We ran HISS on a Si dangling bond (backed by one Ge, one O and one Si) near the interface of HfO2/SiO2 on Si0.5Ge0.5(001) strained to Si (0.4 Å into the Si0.5Ge0.5 from interface 4, the lower (001) face of Si0.5Ge0.5 against SiO2, total charge 0, reaction: Si-H + H2O → Si-OH + H2) (remark: one path at one site in one model; the molecule starts bonded to another atom; not checked against measurements) and found that its energy of the initial state relative to the neutral passivated site alone and H2O in the gas is -1.30 eV.